When WVSeSTe2 [P3m1] (1 + 1 superlattice) is calculated with LDA, the DOS within ~0.4 eV of E_F is 0.413 states/eV per atom, the degree of spin polarisation around E_F is -13.60 % and the largest local magnetic moment (spin contribution) is 0.561 Bohr magnetons.
We ran HSEsol on rutile HfO2 [P42/mnm] and found that its computed electronic band gap is 5.51 eV. In the lab, HfO2 (monoclinic, P21/c) shows a band gap of 5.7 eV.